Computed values

At the r2SCAN level, CaH2 [Fm-3m] shows an optical absorption threshold at 10 per micron of 3.881 eV, an optical reflectance for 589 nm light of 11.29 %, a 589 nm refractive index of 2.012, an absorption index k at 589 nm of 0.000, a 193 nm refractive index of 1.686 and an absorption index k at 193 nm of 0.705.
At the LAK level, RbC3O3 [C2/m] shows an optical absorption threshold at 10 per micron of 1.270 eV, an optical reflectance for 589 nm light of 47.78 %, a 589 nm refractive index of 0.875, an absorption index k at 589 nm of 1.786, a 193 nm refractive index of 1.284 and an absorption index k at 193 nm of 0.033.
According to AK13, Sn2MgO3 [Pmn2_1] has an optical absorption threshold at 10 per micron of 2.568 eV, an optical reflectance for 589 nm light of 16.95 %, a 589 nm refractive index of 2.400, an absorption index k at 589 nm of 0.000, a 193 nm refractive index of 1.721 and an absorption index k at 193 nm of 0.868.
At the TPSS level, OsGe [P2_13] shows an optical absorption threshold at 10 per micron of 0.840 eV, an optical reflectance for 589 nm light of 51.72 %, a 589 nm refractive index of 4.716, an absorption index k at 589 nm of 2.530, a 193 nm refractive index of 2.826 and an absorption index k at 193 nm of 3.039.